Calculated properties

substitutionally Ga-doped Zn2SnO4 (P4122) (12.5% of Zn sites, 3.1×10²¹ cm⁻³) (neutral dopant in a periodic supercell, site coordinated by 6 O, undoped r2SCAN lattice parameters, site symmetry 2, without SOC) was studied in TASK on r2SCAN geometries (remark: the same calculation in HSE06 missed its lab check; another form is close in energy, and other methods may prefer it), where its optical band gap widening of the undoped host with the same number of electrons in the rigid-band model equals 1.800 eV, its optical effective mass of the undoped host in the rigid-band approximation at the same electron concentration equals 0.619 mₑ and its unscreened ħω_p (undoped host, rigid bands, same electron concentration) equals 2.62 eV.
Within TASK on r2SCAN geometries, CdTe (F-43m) with Cl replacing 3.12% of the Te atoms (4.5×10²⁰ cm⁻³) (periodic doping, neutral charge state, lattice vectors held at pristine r2SCAN+rVV10 values, SOC off) (remark: the same calculation in HSE06 missed its lab check; the sampled k-points may miss some valleys) is found to have an upward shift of the absorption onset energy (pristine host, same electron density, uniform neutralising background) of 0.965 eV, a Drude effective mass of the pure host with as many conduction electrons on a homogeneous positive background of 0.394 mₑ and a bare plasma frequency ωp of the dopant-free host with equally many electrons in jellium of 1.26 eV.
Within TASK on r2SCAN+rVV10 geometries, γ-InSe (R3m) with Zn on 3.12% of the In sites (5.3×10²⁰ cm⁻³) (bulk layered crystal, periodic array of neutral dopants, site beside 3 Se and 1 In (in its layer's lower half, along z), at the undoped r2SCAN+rVV10 lattice, site symmetry 3m, no spin-orbit coupling) (remark: the same calculation in HSE06 missed its lab check; another form is close in energy, and other methods may prefer it) is found to have a blue shift of the absorption edge of 0.530 eV, a hole optical effective mass of 0.600 mₑ and an unscreened plasma frequency of 1.10 eV.
cubic ZnS:Br (F-43m) with Br_S on 3.12% of S sites, 8.0×10²⁰ cm⁻³ (periodic dopants in the neutral charge state, lattice vectors of the r2SCAN-relaxed undoped host, spin-orbit effects omitted) was studied in HSE06 on r2SCAN geometries (remark: this method missed its lab check), where its optical band gap widening of the undoped host with the same number of electrons in the rigid-band model equals 1.133 eV, its optical effective mass of the undoped host in the rigid-band approximation at the same electron concentration equals 0.428 mₑ and its unscreened ħω_p (undoped host, rigid bands, same electron concentration) equals 1.60 eV.
CdTe (F-43m) with Sb on 6.25% of the Te sites (9.0×10²⁰ cm⁻³) (periodic array of neutral dopants, at the undoped r2SCAN+rVV10 lattice, no spin-orbit coupling) was studied in HSE06 on r2SCAN geometries (remark: this method missed its lab check), where its optical bandgap increase with EF lowered rigidly in the undoped host bands to give the same hole count equals 0.392 eV, its optical m* (undoped host, RBA, same hole density p) equals 0.616 mₑ and its unscreened plasmon energy of the undoped host at matched hole density in the rigid-band approximation (RBA) equals 1.42 eV.
GaSb (F-43m) with 6.25% of the Ga atoms replaced by Be (1.1×10²¹ cm⁻³) (periodic doping, neutral charge state, lattice vectors held at pristine r2SCAN+rVV10 values, SOC off) was studied in LAK on r2SCAN geometries (remark: the same calculation in HSE06 missed its lab check), where its blue shift of the absorption edge equals 0.761 eV, its hole optical effective mass equals 0.358 mₑ and its unscreened plasma frequency equals 2.06 eV.
InP (F-43m) with Hf replacing 3.12% of the In atoms (6.1×10²⁰ cm⁻³) (periodic doping, neutral charge state, lattice vectors held at pristine r2SCAN+rVV10 values, SOC off) was studied in r2SCAN meta-GGA (remark: the same calculation in HSE06 missed its lab check; dopant states pin the Fermi level, so the carrier count is an estimate), where its optical band gap widening of the undoped host with the same number of electrons in the rigid-band model equals 0.554 eV, its optical effective mass of the undoped host in the rigid-band approximation at the same electron concentration equals 0.182 mₑ and its unscreened ħω_p (undoped host, rigid bands, same electron concentration) equals 0.747 eV.
Within r2SCAN meta-GGA, Zn2SnO4 (P4122) doped with Sb on 6.25% of the Sn sites (7.7×10²⁰ cm⁻³) (periodic dopants in the neutral charge state, lattice vectors of the r2SCAN-relaxed undoped host, spin-orbit effects omitted) (remark: the same calculation in HSE06 missed its lab check) is found to have an optical band gap widening of the undoped host with the same number of electrons in the rigid-band model of 0.963 eV, an optical effective mass of the undoped host in the rigid-band approximation at the same electron concentration of 0.399 mₑ and an unscreened ħω_p (undoped host, rigid bands, same electron concentration) of 1.63 eV.
InN (P63mc) with Se on 6.25% of the N sites (2.0×10²¹ cm⁻³) (periodic array of neutral dopants, at the undoped r2SCAN lattice, no spin-orbit coupling) was studied in TASK on r2SCAN geometries (remark: the same calculation in HSE06 missed its lab check), where its optical band gap widening of the undoped host with the same number of electrons in the rigid-band model equals 2.334 eV, its optical effective mass of the undoped host in the rigid-band approximation at the same electron concentration equals 0.525 mₑ and its unscreened ħω_p (undoped host, rigid bands, same electron concentration) equals 2.30 eV.
Within r2SCAN meta-GGA, bulk InN (P63mc) in which sulfur occupies 6.25% of the nitrogen positions (impurity density 2.0×10²¹ cm⁻³) (periodic dopants in the neutral charge state, lattice vectors of the r2SCAN-relaxed undoped host, spin-orbit effects omitted) (remark: the same calculation in HSE06 missed its lab check) is found to have an upward shift of the absorption onset energy (pristine host, same electron density, uniform neutralising background) of 2.300 eV, a Drude effective mass of the pure host with as many conduction electrons on a homogeneous positive background of 0.577 mₑ and a bare plasma frequency ωp of the dopant-free host with equally many electrons in jellium of 2.19 eV.